Calculated properties

Sr4In2N in I4_1/amd, tetragonal, r2SCAN lattice parameters and atomic positions
functional: HSE06 + Boltzmann transport with a constant mean free path
remark: the same calculation in r2SCAN missed its lab check; so anisotropic that a polycrystal's value can lie far from the mean
1/(e·abs(mean RH)) at 295 K: 0.357 ×10²² cm⁻³
Hall mobility per nanometre of carrier mean free path (T = 295 K): 4.16 cm²/Vs

Rb in Im-3m, r2SCAN structure
functional: PBEsol + Boltzmann transport with a constant mean free path
remark: the same calculation in r2SCAN missed its lab check
1/(e·abs(mean RH)) at 295 K: 1.05 ×10²² cm⁻³
Hall mobility per nanometre of carrier mean free path (T = 295 K): 2.24 cm²/Vs

Ni2SnP in Pnma, orthorhombic, relaxed using the r2SCAN functional, b the shortest axis and a the longest
functional: LAK + Boltzmann transport with a constant mean free path
remark: the same calculation in r2SCAN missed its lab check; so anisotropic that a polycrystal's value can lie far from the mean
1/(e·abs(mean RH)) at 295 K: 4.05 ×10²² cm⁻³
Hall mobility per nanometre of carrier mean free path (T = 295 K): 0.990 cm²/Vs

MoP4 in C2/c, monoclinic, r2SCAN-relaxed structure, a < c < b
functional: r2SCAN + Boltzmann transport with a constant mean free path
remark: this method missed its lab check; its Fermi surface is small, so slight doping could change this greatly; the bands' parts of the mean Hall coefficient nearly cancel, so unequal scattering could change even its sign
1/(e·abs(mean RH)) at 295 K: 0.132 ×10²² cm⁻³
Hall mobility per nanometre of carrier mean free path (T = 295 K): 2.72 cm²/Vs

Hf3Cu4Si4 in Immm, orthorhombic, crystal structure from r²SCAN, cell edges a, b, c in order of increasing length
functional: r2SCAN+SOC + Boltzmann transport with a constant mean free path
remark: the same calculation in r2SCAN missed its lab check
1/(e·abs(mean RH)) at 295 K: 2.41 ×10²² cm⁻³
Hall mobility per nanometre of carrier mean free path (T = 295 K): 1.44 cm²/Vs

Ir3Ge7 in Im-3m, r2SCAN structure
functional: r2SCAN+SOC + Boltzmann transport with a constant mean free path
remark: the same calculation in r2SCAN missed its lab check
1/(e·abs(mean RH)) at 295 K: 0.0770 ×10²² cm⁻³
Hall mobility per nanometre of carrier mean free path (T = 295 K): 8.97 cm²/Vs

La4C5Cl2 in C2/m, monoclinic, relaxed using the r2SCAN functional, b the shortest axis and a the longest
functional: LAK + Boltzmann transport with a constant mean free path
remark: the same calculation in r2SCAN missed its lab check
1/(e·abs(mean RH)) at 295 K: 1.46 ×10²² cm⁻³
Hall mobility per nanometre of carrier mean free path (T = 295 K): 1.50 cm²/Vs

RhGe in Pnma, orthorhombic, structure optimized with r2SCAN, axes chosen so that c > a > b
functional: LAK + Boltzmann transport with a constant mean free path
remark: the same calculation in r2SCAN missed its lab check; so anisotropic that a polycrystal's value can lie far from the mean
1/(e·abs(mean RH)) at 295 K: 2.40 ×10²² cm⁻³
Hall mobility per nanometre of carrier mean free path (T = 295 K): 1.85 cm²/Vs

Na2Au in I4/mcm, tetragonal, r2SCAN lattice parameters and atomic positions
functional: r2SCAN + Boltzmann transport with a constant mean free path
remark: this method missed its lab check; the bands' parts of the mean Hall coefficient nearly cancel, so unequal scattering could change even its sign; so anisotropic that a polycrystal's value can lie far from the mean
1/(e·abs(mean RH)) at 295 K: 3.69 ×10²² cm⁻³
Hall mobility per nanometre of carrier mean free path (T = 295 K): 1.08 cm²/Vs

Sc2Os5B4 in Pbam, orthorhombic, r2SCAN-relaxed structure, c < a < b
functional: PBEsol + Boltzmann transport with a constant mean free path
remark: the same calculation in r2SCAN missed its lab check; so anisotropic that a polycrystal's value can lie far from the mean
1/(e·abs(mean RH)) at 295 K: 0.635 ×10²² cm⁻³
Hall mobility per nanometre of carrier mean free path (T = 295 K): 2.19 cm²/Vs

ZrIr3B4 in P6_3/m, hexagonal, r2SCAN lattice parameters and atomic positions
functional: PBEsol + Boltzmann transport with a constant mean free path
remark: the same calculation in r2SCAN missed its lab check; so anisotropic that a polycrystal's value can lie far from the mean
1/(e·abs(mean RH)) at 295 K: 5.15 ×10²² cm⁻³
Hall mobility per nanometre of carrier mean free path (T = 295 K): 0.634 cm²/Vs

YCo2Si2 in I4/mmm, tetragonal, r2SCAN lattice parameters and atomic positions
functional: LAK + Boltzmann transport with a constant mean free path
remark: the same calculation in r2SCAN missed its lab check
1/(e·abs(mean RH)) at 295 K: 2.46 ×10²² cm⁻³
Hall mobility per nanometre of carrier mean free path (T = 295 K): 1.59 cm²/Vs

CaCu in P2_1/m, monoclinic, structure optimized with r2SCAN, axes chosen so that c > a > b
functional: LAK + Boltzmann transport with a constant mean free path
remark: the same calculation in r2SCAN missed its lab check; so anisotropic that a polycrystal's value can lie far from the mean
1/(e·abs(mean RH)) at 295 K: 1.64 ×10²² cm⁻³
Hall mobility per nanometre of carrier mean free path (T = 295 K): 2.09 cm²/Vs

hcp Ru in P6_3/mmc, hexagonal, r2SCAN lattice parameters and atomic positions
functional: HSE06 + Boltzmann transport with a constant mean free path
remark: the same calculation in r2SCAN missed its lab check
1/(e·abs(mean RH)) at 295 K: 24.7 ×10²² cm⁻³
Hall mobility per nanometre of carrier mean free path (T = 295 K): 0.544 cm²/Vs

Zr5ZnSb3 in P6_3/mcm, hexagonal, r2SCAN lattice parameters and atomic positions
functional: r2SCAN + Boltzmann transport with a constant mean free path
remark: this method missed its lab check; the bands' parts of the mean Hall coefficient nearly cancel, so unequal scattering could change even its sign
1/(e·abs(mean RH)) at 295 K: 2.51 ×10²² cm⁻³
Hall mobility per nanometre of carrier mean free path (T = 295 K): 0.877 cm²/Vs

Ni2Zn3Si in Fd-3m, cubic, r2SCAN lattice parameters and atomic positions
functional: PBEsol + Boltzmann transport with a constant mean free path
remark: the same calculation in r2SCAN missed its lab check
1/(e·abs(mean RH)) at 295 K: 2.85 ×10²² cm⁻³
Hall mobility per nanometre of carrier mean free path (T = 295 K): 1.73 cm²/Vs

K in Cmcm, r2SCAN structure, axes a < b < c
functional: r2SCAN + Boltzmann transport with a constant mean free path
remark: this method missed its lab check; in the main functional it relaxed into a higher symmetry
1/(e·abs(mean RH)) at 295 K: 1.29 ×10²² cm⁻³
Hall mobility per nanometre of carrier mean free path (T = 295 K): 2.11 cm²/Vs

Ti5Al2C3 MAX phase, r2SCAN lattice parameters and atomic positions
functional: LAK + Boltzmann transport with a constant mean free path
remark: the same calculation in r2SCAN missed its lab check; so anisotropic that a polycrystal's value can lie far from the mean
1/(e·abs(mean RH)) at 295 K: 4.45 ×10²² cm⁻³
Hall mobility per nanometre of carrier mean free path (T = 295 K): 0.746 cm²/Vs

alpha-WB in I4_1/amd, tetragonal, r2SCAN lattice parameters and atomic positions
functional: LAK + Boltzmann transport with a constant mean free path
remark: the same calculation in r2SCAN missed its lab check
1/(e·abs(mean RH)) at 295 K: 6.26 ×10²² cm⁻³
Hall mobility per nanometre of carrier mean free path (T = 295 K): 0.956 cm²/Vs

AlB2-type TiB2, r2SCAN lattice parameters and atomic positions
functional: HSE06 + Boltzmann transport with a constant mean free path
remark: the same calculation in r2SCAN missed its lab check
1/(e·abs(mean RH)) at 295 K: 0.341 ×10²² cm⁻³
Hall mobility per nanometre of carrier mean free path (T = 295 K): 8.37 cm²/Vs

LaRhSn in P-62m, hexagonal, r2SCAN lattice parameters and atomic positions
functional: HSE06 + Boltzmann transport with a constant mean free path
remark: the same calculation in r2SCAN missed its lab check
1/(e·abs(mean RH)) at 295 K: 3.05 ×10²² cm⁻³
Hall mobility per nanometre of carrier mean free path (T = 295 K): 1.02 cm²/Vs

MnP-type IrSi in Pnma, orthorhombic, structure optimized with r2SCAN, axes chosen so that c > a > b
functional: HSE06 + Boltzmann transport with a constant mean free path
remark: the same calculation in r2SCAN missed its lab check; the lattice has imaginary phonons at 295 K in one or more functionals; so anisotropic that a polycrystal's value can lie far from the mean
1/(e·abs(mean RH)) at 295 K: 1.17 ×10²² cm⁻³
Hall mobility per nanometre of carrier mean free path (T = 295 K): 3.00 cm²/Vs

NbBe2 in Fd-3m, r2SCAN structure
functional: LAK + Boltzmann transport with a constant mean free path
remark: the same calculation in r2SCAN missed its lab check
1/(e·abs(mean RH)) at 295 K: 2.82 ×10²² cm⁻³
Hall mobility per nanometre of carrier mean free path (T = 295 K): 1.17 cm²/Vs

MoAl12 in Im-3, r2SCAN structure
functional: r2SCAN + Boltzmann transport with a constant mean free path
remark: this method missed its lab check
1/(e·abs(mean RH)) at 295 K: 1.20 ×10²² cm⁻³
Hall mobility per nanometre of carrier mean free path (T = 295 K): 2.38 cm²/Vs

LaNiSi2 in Cmcm, orthorhombic, r2SCAN-relaxed structure, c < a < b
functional: PBEsol + Boltzmann transport with a constant mean free path
remark: the same calculation in r2SCAN missed its lab check; so anisotropic that a polycrystal's value can lie far from the mean
1/(e·abs(mean RH)) at 295 K: 3.25 ×10²² cm⁻³
Hall mobility per nanometre of carrier mean free path (T = 295 K): 1.28 cm²/Vs

Heusler Ni2NbAl, r2SCAN lattice parameters and atomic positions
functional: HSE06 + Boltzmann transport with a constant mean free path
remark: the same calculation in r2SCAN missed its lab check; the lattice has imaginary phonons at 295 K in one or more functionals
1/(e·abs(mean RH)) at 295 K: 1.81 ×10²² cm⁻³
Hall mobility per nanometre of carrier mean free path (T = 295 K): 2.51 cm²/Vs

HfSiTe in P4/nmm, tetragonal, r2SCAN lattice parameters and atomic positions
functional: HSE06 + Boltzmann transport with a constant mean free path
remark: the same calculation in r2SCAN missed its lab check; without dispersion, so weakly bound layers or chains may lie too far apart; so anisotropic that a polycrystal's value can lie far from the mean
1/(e·abs(mean RH)) at 295 K: 0.973 ×10²² cm⁻³
Hall mobility per nanometre of carrier mean free path (T = 295 K): 2.24 cm²/Vs

Pd13Ga5 in C2/m, monoclinic, relaxed using the r2SCAN functional, b the shortest axis and a the longest
functional: HSE06 + Boltzmann transport with a constant mean free path
remark: the same calculation in r2SCAN missed its lab check
1/(e·abs(mean RH)) at 295 K: 2.76 ×10²² cm⁻³
Hall mobility per nanometre of carrier mean free path (T = 295 K): 1.02 cm²/Vs

Zr5Al3C in P6_3/mcm, hexagonal, r2SCAN lattice parameters and atomic positions
functional: LAK + Boltzmann transport with a constant mean free path
remark: the same calculation in r2SCAN missed its lab check; so anisotropic that a polycrystal's value can lie far from the mean
1/(e·abs(mean RH)) at 295 K: 4.00 ×10²² cm⁻³
Hall mobility per nanometre of carrier mean free path (T = 295 K): 0.968 cm²/Vs

ScRu3C in Pm-3m, r2SCAN structure
functional: HSE06 + Boltzmann transport with a constant mean free path
remark: the same calculation in r2SCAN missed its lab check
1/(e·abs(mean RH)) at 295 K: 4.22 ×10²² cm⁻³
Hall mobility per nanometre of carrier mean free path (T = 295 K): 0.970 cm²/Vs

skutterudite NiP3, r2SCAN lattice parameters and atomic positions
functional: PBEsol + Boltzmann transport with a constant mean free path
remark: the same calculation in r2SCAN missed its lab check
1/(e·abs(mean RH)) at 295 K: 6.04 ×10²² cm⁻³
Hall mobility per nanometre of carrier mean free path (T = 295 K): 0.506 cm²/Vs

D022 TaNi3 in I4/mmm, r2SCAN structure
functional: LAK + Boltzmann transport with a constant mean free path
remark: the same calculation in r2SCAN missed its lab check
1/(e·abs(mean RH)) at 295 K: 5.12 ×10²² cm⁻³
Hall mobility per nanometre of carrier mean free path (T = 295 K): 0.898 cm²/Vs